Simulation summary

- Hf3BeB5 (P-62m), (10-11) surface: DFT-PBEsol WF 3.7 eV
- Co$_{5}$GeMn$_{6}$ (Cmmm), (132) face: DFT-r2SCAN WF 4.4 eV
- Nb$_{2}$Ni (I4/mcm), (103) face, nonmagnetic calculation: DFT-r2SCAN WF 4.0 eV
- IrPtSb$_{3}$ (R-3), (01-15) face: DFT-r2SCAN WF 4.8 eV
- Ge$_{2}$Li$_{3}$Sn (Cmmm), (131) face: r²SCAN+rVV10 WF 4.1 eV
- W3Mo (Pm-3n), (221) surface: r²SCAN+rVV10 WF 4.4 eV
- CrFeV$_{2}$ (Fm-3m), (111) face, nonmagnetic calculation: DFT-PBEsol WF 4.0 eV
- Al$_{4}$Ir$_{3}$Os (P4/mmm), (100) face: DFT-r2SCAN WF 4.1 eV
- Co$_{2}$Mn$_{3}$Ni (P-3m1), (10-12) face: DFT-r2SCAN WF 4.3 eV
- Al$_{2}$MnNi$_{4}$Si (R-3m), (01-18) face: DFT-r2SCAN WF 4.7 eV
- D022-TiGa3 (I4/mmm), (112) surface: DFT-r2SCAN WF 4.1 eV
- Au$_{2}$HfSc (Fm-3m), (110) face: DFT-r2SCAN WF 3.9 eV
- Al$_{3}$Si$_{2}$ (Pmma), (100) face: DFT-PBEsol WF 4.4 eV
- ZrNiAl2 (Cmcm), (112) surface, no spin: r²SCAN+rVV10 WF 4.4 eV
- Mg$_{5}$PdSi (P4/mmm), (101) face: DFT-r2SCAN WF 3.4 eV
- BaBe$_{2}$Pt$_{2}$ (I4/mmm), (102) face: DFT-r2SCAN WF 3.5 eV
- Cu$_{2}$Se (P42$_{1}$2), (001) face: r²SCAN+rVV10 WF 5.2 eV
- N$_{8}$Th$_{6}$Y$_{3}$ (P-31m), (2-1-11) face: DFT-r2SCAN WF 2.7 eV
- Ag$_{5}$InSn (C2/c), (11-1) face: DFT-r2SCAN WF 4.2 eV
- Li2PdSi (P42/mmc), (113) surface: DFT-r2SCAN WF 3.2 eV
- Po$_{2}$Te$_{3}$ (C2/m), (100) face: r²SCAN+rVV10 WF 4.8 eV
- HfP$_{2}$Ta (P6$_{3}$/mmc), (11-28) face: DFT-r2SCAN WF 4.2 eV
- TaW (P4/nmm), (001) face: DFT-r2SCAN WF 4.1 eV
- Co$_{3}$Mn (Cmmm), (021) face: DFT-r2SCAN WF 4.2 eV